polar orthorhombic (Pca21) ZrO2 with Al on 6.25% of the cation sites and compensating vacancies on 1.56% of the O sites, (001) film at +1% biaxial strain, one quasi-random Zr30Al2O63 cell, single domain, axis 1 the long one and 3 along the polarization as counted from fluorite
functional: DFT (LDA)
remark: not checked against measurements
piezoelectric modulus d33,f of a laterally clamped film along the surface normal: -6.48 pm/V

Pca2₁ ZrO₂ with 6.25% Ti on the cation sites, biaxially strained (-1%) (111) film, one Zr₃₀Ti₂O₆₄ special quasi-random supercell, monodomain state, direction 1 the long axis and direction 3 the polar axis, with P measured from fluorite
functional: r2SCAN+rVV10
remark: not checked against measurements
piezoelectric modulus d33,f of a laterally clamped film along the surface normal: -2.52 pm/V

Sc-doped wurtzite GaN with Sc on 41.7% of cation sites, (0001) film, -2% epitaxial strain, one Ga₂₈Sc₂₀N₄₈ SQS supercell, single-domain state
functional: DFT (LDA)
remark: the same calculation in r2SCAN+rVV10 missed its lab check
piezoelectric modulus d33,f of a laterally clamped film along the surface normal: 5.11 pm/V

antimony-doped ZrO₂ in the polar Pca2_1 phase, Sb on 12.5% of cation sites with compensating V_O on 3.12% of O sites, unstressed, one Zr₂₈Sb₄O₆₂ special quasi-random structure, single-domain, long axis labelled 1, positive 3 along the polarization relative to the fluorite parent phase
functional: DFT-HSE06
remark: not checked against measurements; functionals disagree widely
effective d33,f of a film clamped by its substrate, along c: -13.26 pm/V

barium-doped Hf₀.₅Zr₀.₅O₂ in the polar Pca2_1 phase, Ba on 3.12% of cation sites with compensating V_O on 1.56% of O sites, biaxially strained (0%) (111) film, one Zr₁₆Hf₁₅BaO₆₃ special quasi-random supercell, monodomain state, direction 1 the long axis and direction 3 the polar axis, with P measured from fluorite
functional: DFT-PBEsol
remark: not checked against measurements
piezoelectric modulus d33,f of a laterally clamped film along the surface normal: -2.59 pm/V

wurtzite GaN alloyed with Mg and Si at 8.33% and 8.33% of the cation sites, respectively, (0001) film, 0% epitaxial strain, one Ga₄₀Mg₄Si₄N₄₈ SQS supercell, single-domain state
functional: DFT-PBEsol
remark: the same calculation in r2SCAN+rVV10 missed its lab check
piezoelectric modulus d33,f of a laterally clamped film along the surface normal: 2.18 pm/V

wurtzite Al₀.₇₅Sc₀.₂₅N with silicon substituted on 6.25% of cation sites and a compensating cation-vacancy concentration of 2.08% of cation sites, (0001) film, -2% epitaxial strain, one Al₃₂Sc₁₂Si₃N₄₈ SQS supercell, single-domain state
functional: DFT-r2SCAN
remark: the same calculation in r2SCAN+rVV10 missed its lab check
piezoelectric modulus d33,f of a laterally clamped film along the surface normal: 5.51 pm/V

scandium-doped HfO₂ in the polar Pca2_1 phase, Sc on 6.25% of cation sites with compensating V_O on 1.56% of O sites, biaxially strained (+1%) (111) film, one Hf₃₀Sc₂O₆₃ special quasi-random supercell, monodomain state, direction 1 the long axis and direction 3 the polar axis, with P measured from fluorite
functional: DFT (LDA)
remark: not checked against measurements
piezoelectric modulus d33,f of a laterally clamped film along the surface normal: -0.45 pm/V

polar Pca2₁ orthorhombic Hf₀.₅Zr₀.₅O₂, biaxially strained (0%) (011) film, one Hf₁₆Zr₁₆O₆₄ special quasi-random supercell, monodomain state, direction 1 the long axis and direction 3 the polar axis, with P measured from fluorite
functional: DFT-r2SCAN
remark: not checked against measurements
piezoelectric modulus d33,f of a laterally clamped film along the surface normal: -1.78 pm/V

wurtzite Zn0.67Mg0.33O with Y on 12.5% of the cation sites and compensating vacancies on 6.25% of the cation sites, stress-free, one quasi-random Zn23Mg16Y6O48 cell, single domain
functional: DFT-HSE06
remark: the same calculation in r2SCAN+rVV10 missed its lab check
effective d33,f of a film clamped by its substrate, along c: 12.07 pm/V

Sc-doped wurtzite AlN with Sc on 41.7% of cation sites, (0001) film, 0% epitaxial strain, one Al₂₈Sc₂₀N₄₈ SQS supercell, single-domain state
functional: r2SCAN+rVV10
remark: not checked against measurements; functionals disagree widely
piezoelectric modulus d33,f of a laterally clamped film along the surface normal: 17.14 pm/V

polar orthorhombic (Pca21) ZrO2 with Gd on 12.5% of the cation sites and compensating vacancies on 3.12% of the O sites, (111) film at +2% biaxial strain, one quasi-random Zr28Gd4O62 cell, single domain, axis 1 the long one and 3 along the polarization as counted from fluorite
functional: DFT-PBEsol
remark: not checked against measurements; the polar phase is strongly distorted; a more distorted form of the stress-free polar phase is lower; functionals disagree widely
piezoelectric modulus d33,f of a laterally clamped film along the surface normal: 6.29 pm/V